When nitrogen substituting for oxygen (site 3 of 4) in orthorhombic ordered Mg₀.₂₅Zn₀.₇₅O (Pmc2₁, #26) (substitution level 1/16) is calculated with mBEEF, the net spin moment of the cell is 1 μB and the largest spin moment on one atom is 0.510 μB.

We ran HSE12s on the (1 0 1) surface of tetragonal Al₈Ru (I4/mmm, #139) (14.2 Å thick layer) and found that its density of states within about 0.2 eV of the Fermi level is 0.349 states/eV per atom.

We ran r2SCAN on the (0 0 1) surface of monoclinic NbPd₆Pt₂ (C2/m, #12) (5.9 Å thick layer) and found that its surface energy is 1.60 J/m2.

We ran AM05 on Ba3FeTaNbO9 (P3m1) and found that its density of states within about 0.4 eV of the Fermi level is 0.188 states/eV per atom, its spin polarisation near the Fermi level is -99.68 % and its largest spin moment on one atom is 3.642 μB.

We ran LDA on cubic ordered Ni₂Sn₀.₅Ge₀.₅S₄ (F-43m, #216) and found that its energy of formation is -0.44 eV/atom.

We ran SG4 on In4TeSe2S (P2/m) and found that its calculated band gap is 0.49 eV.

When tetragonal ordered LaP₀.₂Sb₀.₈ (I4/mmm, #139) is calculated with PBEsol, the bulk modulus is 60 GPa.

When aluminum substituting for silicon (9-fold site) in hexagonal LaPd₆Si₄ (P-6m2, #187) (substitution level 1/12) is calculated with TM, the density of states within about 0.4 eV of the Fermi level is 0.441 states/eV per atom.